Simulation summary

clean (0001) surface of ruthenium versus AlN(0001) with 3/4 ML of NH2 and 1/4 ML of NH3 bound atop the surface Al atoms, initial uptake of bis(ethylcyclopentadienyl)ruthenium after the inhibitor (dimethylamino)trimethylsilane (100 Pa; a full layer wherever it stays), at 10 Pa precursor
functional: transition-state theory on rev-vdW-DF2//r²SCAN+rVV10 (no better than guessing on published processes)
remark: this method missed its lab check on sticking probabilities; first steps on ideal surfaces, not a film's selectivity; this approach missed its lab check on selectivity; uptake on AlN may be too low; uptake on Ru(0001) is rough
log10(R_Ru(0001)/R_AlN) for uptake at 150 °C: 30.1
log10(R_Ru(0001)/R_AlN) for uptake at 250 °C: 24.1
log10(R_Ru(0001)/R_AlN) for uptake at 350 °C: 19.9